DFT results

Ba₃NiSn₂O₉ in No. 164
functional: r2SCAN+U
number of electrons in occupied 5p states per Ba atom: 5.9
Ba 5p-band center vs. EF (occupied states): -10.04 eV
number of electrons in occupied 3d states per Ni atom: 8.0
Ni 3d-band center vs. EF (occupied states): -3.39 eV
number of electrons in occupied 5s states per Sn atom: 0.6
Sn 5s-band center vs. EF (occupied states): -6.75 eV

K2CrH2F8 in P21/c
functional: r2SCAN+U
number of electrons in occupied 3p states per K atom: 6.0
potassium 3p band centre (filled states only, valence band top at zero): -10.20 eV
number of electrons in occupied 3d states per Cr atom: 3.7
chromium 3d band centre (filled states only, valence band top at zero): -3.14 eV
number of electrons in occupied 1s states per H atom: 0.3
hydrogen 1s band centre (filled states only, valence band top at zero): -6.48 eV

Ag₃RhF₆ in No. 69
functional: r2SCAN meta-GGA
number of electrons in occupied 4d states per Ag atom: 9.9
silver 4d band centre (filled states only, valence band top at zero): -2.01 eV
number of electrons in occupied 4d states per Rh atom: 7.1
rhodium 4d band centre (filled states only, valence band top at zero): -1.98 eV
number of electrons in occupied 2p states per F atom: 5.6
fluorine 2p band centre (filled states only, valence band top at zero): -4.88 eV

TiV₅Ir₂ in No. 115
functional: r2SCAN meta-GGA
number of electrons in occupied 3d states per Ti atom: 3.0
Ti 3d-band center vs. EF (occupied states): -1.89 eV
number of electrons in occupied 3d states per V atom: 3.9
V 3d-band center vs. EF (occupied states): -1.77 eV
number of electrons in occupied 5d states per Ir atom: 7.8
Ir 5d-band center vs. EF (occupied states): -3.81 eV

Ba₅Au₂N₂ in No. 12
functional: r2SCAN+rVV10
number of electrons in occupied 5p states per Ba atom: 6.0
Ba 5p-band center vs. EF (occupied states): -13.48 eV
number of electrons in occupied 5d states per Au atom: 9.9
Au 5d-band center vs. EF (occupied states): -4.58 eV
number of electrons in occupied 2p states per N atom: 4.7
N 2p-band center vs. EF (occupied states): -1.36 eV

NbVCoPt in No. 47
functional: r2SCAN meta-GGA
number of electrons in occupied 4d states per Nb atom: 4.4
Nb 4d-band center vs. EF (occupied states): -2.73 eV
number of electrons in occupied 3d states per V atom: 3.9
V 3d-band center vs. EF (occupied states): -1.84 eV
number of electrons in occupied 3d states per Co atom: 7.8
Co 3d-band center vs. EF (occupied states): -2.12 eV

Cu₂Ti₅S₁₀ in No. 2
functional: r2SCAN meta-GGA
number of electrons in occupied 3d states per Cu atom: 9.6
Cu 3d-band center vs. EF (occupied states): -2.75 eV
number of electrons in occupied 3d states per Ti atom: 2.7
Ti 3d-band center vs. EF (occupied states): -3.56 eV
number of electrons in occupied 3p states per S atom: 4.6
S 3p-band center vs. EF (occupied states): -4.03 eV

BiMg₂ZrO₆ in No. 146
functional: r2SCAN meta-GGA
number of electrons in occupied 2p states per O atom: 5.1
oxygen 2p band centre (filled states only, valence band top at zero): -3.05 eV

C₃₄H₂₄N₆O₁₀Zn₂ in No. 2
functional: r2SCAN+rVV10
number of electrons in occupied 2p states per C atom: 2.7
carbon 2p band centre (filled states only, valence band top at zero): -5.16 eV
number of electrons in occupied 2p states per O atom: 4.8
oxygen 2p band centre (filled states only, valence band top at zero): -3.41 eV

YbGa in No. 221
functional: r2SCAN meta-GGA
number of electrons in occupied 5d states per Yb atom: 1.8
Yb 5d-band center vs. EF (occupied states): -3.13 eV
number of electrons in occupied 4f states per Yb atom: 13.7
Yb 4f-band center vs. EF (occupied states): -0.39 eV
number of electrons in occupied 4s states per Ga atom: 1.0
Ga 4s-band center vs. EF (occupied states): -6.20 eV

Zr5Ni in P4/mmm
functional: r2SCAN meta-GGA
number of electrons in occupied 4d states per Zr atom: 3.1
Zr 4d-band center vs. EF (occupied states): -1.55 eV
number of electrons in occupied 3d states per Ni atom: 8.8
Ni 3d-band center vs. EF (occupied states): -2.21 eV

Cu₃TiTe₂Se₂ in No. 35
functional: r2SCAN meta-GGA
number of electrons in occupied 3d states per Cu atom: 9.7
Cu 3d-band center vs. EF (occupied states): -2.33 eV
number of electrons in occupied 3d states per Ti atom: 2.9
Ti 3d-band center vs. EF (occupied states): -1.95 eV
number of electrons in occupied 5s states per Te atom: 1.8
Te 5s-band center vs. EF (occupied states): -11.09 eV

Ni3Ir3Ga2 in Pmmm
functional: r2SCAN meta-GGA
number of electrons in occupied 4p states per Ga atom: 2.4
Ga 4p-band center vs. EF (occupied states): -4.87 eV

half-Heusler TaRuSb
functional: r2SCAN meta-GGA
number of electrons in occupied 5d states per Ta atom: 3.8
tantalum 5d band centre (filled states only, valence band top at zero): -2.11 eV
number of electrons in occupied 4d states per Ru atom: 7.5
ruthenium 4d band centre (filled states only, valence band top at zero): -2.45 eV
number of electrons in occupied 5s states per Sb atom: 1.5
antimony 5s band centre (filled states only, valence band top at zero): -10.15 eV

ordered Ta₀.₇₅Nb₀.₂₅ in No. 123
functional: r2SCAN meta-GGA
number of electrons in occupied 5d states per Ta atom: 4.0
Ta 5d-band center vs. EF (occupied states): -1.68 eV
number of electrons in occupied 4d states per Nb atom: 4.3
Nb 4d-band center vs. EF (occupied states): -1.71 eV

Y₄CuGa in No. 15
functional: r2SCAN meta-GGA
number of electrons in occupied 4d states per Y atom: 2.0
Y 4d-band center vs. EF (occupied states): -1.28 eV
number of electrons in occupied 3d states per Cu atom: 9.7
Cu 3d-band center vs. EF (occupied states): -3.38 eV
number of electrons in occupied 4s states per Ga atom: 1.2
Ga 4s-band center vs. EF (occupied states): -6.20 eV

CePtGe in No. 59
functional: r2SCAN meta-GGA
number of electrons in occupied 4s states per Ge atom: 1.4
Ge 4s-band center vs. EF (occupied states): -8.79 eV
number of electrons in occupied 4p states per Ge atom: 2.8
Ge 4p-band center vs. EF (occupied states): -2.96 eV

CdBrCl in No. 156
functional: r2SCAN+rVV10
number of electrons in occupied 4d states per Cd atom: 10
cadmium 4d band centre (filled states only, valence band top at zero): -6.89 eV
number of electrons in occupied 4p states per Br atom: 5.6
bromine 4p band centre (filled states only, valence band top at zero): -1.27 eV
number of electrons in occupied 3p states per Cl atom: 5.7
chlorine 3p band centre (filled states only, valence band top at zero): -1.94 eV

ordered Ti₂Ga₀.₅Al₂.₅ in No. 83
functional: r2SCAN meta-GGA
number of electrons in occupied 3p states per Al atom: 2.3
Al 3p-band center vs. EF (occupied states): -3.22 eV

YZrRu6B4 in Pmmm
functional: r2SCAN meta-GGA
number of electrons in occupied 2p states per B atom: 2.4
B 2p-band center vs. EF (occupied states): -4.02 eV

γ-CsPbI3 in Pnma
functional: r2SCAN+rVV10
number of electrons in occupied 5p states per Cs atom: 6.0
cesium 5p band centre (filled states only, valence band top at zero): -7.74 eV
number of electrons in occupied 6s states per Pb atom: 2.0
lead 6s band centre (filled states only, valence band top at zero): -7.25 eV
number of electrons in occupied 6p states per Pb atom: 1.6
number of electrons in occupied 5p states per I atom: 5.4

Ba₂MnInS₅ in No. 36
functional: r2SCAN+rVV10
number of electrons in occupied 5p states per In atom: 1.6
number of electrons in occupied 3p states per S atom: 5.0
sulfur 3p band centre (filled states only, valence band top at zero): -2.05 eV

C₁₃H₁₃AgN₂O₂S in No. 2
functional: r2SCAN+rVV10
number of electrons in occupied 4d states per Ag atom: 9.8
silver 4d band centre (filled states only, valence band top at zero): -2.80 eV
number of electrons in occupied 2p states per C atom: 2.9
carbon 2p band centre (filled states only, valence band top at zero): -5.32 eV
number of electrons in occupied 2p states per O atom: 4.8
oxygen 2p band centre (filled states only, valence band top at zero): -3.90 eV

Cr₂GeVTe₆ in No. 146
functional: r2SCAN+rVV10
number of electrons in occupied 3d states per Cr atom: 4.9
Cr 3d-band center vs. EF (occupied states): -2.27 eV
number of electrons in occupied 4s states per Ge atom: 1.7
Ge 4s-band center vs. EF (occupied states): -7.72 eV
number of electrons in occupied 4p states per Ge atom: 2.3
number of electrons in occupied 3d states per V atom: 3.8

KOsH2Br8 in P-1
functional: r2SCAN+rVV10
number of electrons in occupied 3p states per K atom: 6.0
potassium 3p band centre (filled states only, valence band top at zero): -12.53 eV
number of electrons in occupied 5d states per Os atom: 6.0
osmium 5d band centre (filled states only, valence band top at zero): -3.53 eV
number of electrons in occupied 1s states per H atom: 0.6
hydrogen 1s band centre (filled states only, valence band top at zero): -5.27 eV

C3H11IN2 in P21/c
functional: r2SCAN+rVV10
number of electrons in occupied 2p states per C atom: 3.0
carbon 2p band centre (filled states only, valence band top at zero): -5.27 eV
number of electrons in occupied 1s states per H atom: 0.6
hydrogen 1s band centre (filled states only, valence band top at zero): -6.11 eV
number of electrons in occupied 2p states per N atom: 4.1
nitrogen 2p band centre (filled states only, valence band top at zero): -6.25 eV

Tm3Ni6Ga2 in Im-3m
functional: r2SCAN meta-GGA
number of electrons in occupied 5d states per Tm atom: 2.2
Tm 5d-band center vs. EF (occupied states): -2.55 eV
number of electrons in occupied 3d states per Ni atom: 8.9
Ni 3d-band center vs. EF (occupied states): -2.04 eV
number of electrons in occupied 4s states per Ga atom: 1.2
Ga 4s-band center vs. EF (occupied states): -7.42 eV

KEuMnO3 in Cmcm
functional: r2SCAN+U
number of electrons in occupied 3p states per K atom: 6.0
potassium 3p band centre (filled states only, valence band top at zero): -14.18 eV
number of electrons in occupied 5d states per Eu atom: 1.2
europium 5d band centre (filled states only, valence band top at zero): -3.54 eV
number of electrons in occupied 4f states per Eu atom: 6.4
europium 4f band centre (filled states only, valence band top at zero): -1.01 eV

CrFeRh₄Ga₂ in No. 123
functional: r2SCAN meta-GGA
number of electrons in occupied 3d states per Cr atom: 4.9
Cr 3d-band center vs. EF (occupied states): -2.03 eV
number of electrons in occupied 3d states per Fe atom: 6.4
Fe 3d-band center vs. EF (occupied states): -4.13 eV
number of electrons in occupied 4d states per Rh atom: 8.4
Rh 4d-band center vs. EF (occupied states): -3.09 eV

Zn₃(OH)₂F₄ in No. 58
functional: r2SCAN meta-GGA
number of electrons in occupied 2p states per F atom: 5.8
fluorine 2p band centre (filled states only, valence band top at zero): -3.36 eV

C₁₆H₁₉NO₂ in No. 4
functional: r2SCAN+rVV10
number of electrons in occupied 2p states per C atom: 2.8
carbon 2p band centre (filled states only, valence band top at zero): -4.92 eV
number of electrons in occupied 1s states per H atom: 0.7
hydrogen 1s band centre (filled states only, valence band top at zero): -5.61 eV
number of electrons in occupied 2p states per O atom: 4.4
oxygen 2p band centre (filled states only, valence band top at zero): -4.32 eV

Sr₂SmCu₂NbO₈ in No. 140
functional: r2SCAN+U
number of electrons in occupied 5d states per Sm atom: 1.3
samarium 5d band centre (filled states only, valence band top at zero): -3.21 eV
number of electrons in occupied 3d states per Cu atom: 9.2
copper 3d band centre (filled states only, valence band top at zero): -3.63 eV
number of electrons in occupied 4d states per Nb atom: 2.5
niobium 4d band centre (filled states only, valence band top at zero): -4.48 eV